Calculated properties

## VTi5Ca6N12 (Pmm2)
DFT-r2SCAN results
net magnetic moment: 0.00 μB/atom